Calculated properties

Mg3Ni2Al [Fd-3m] by r²SCAN → cell volume per atom 15.6 Å³/atom
Ag2O7P2 [#12] by r²SCAN (remark: the crystal is unstable) → decomposition energy per O2 released 0.20 eV per molecule